HSE12+SOC run on tetragonal IrTi2Si2 (P4/mbm, no. 127) finished: theoretical band gap = 0.00 eV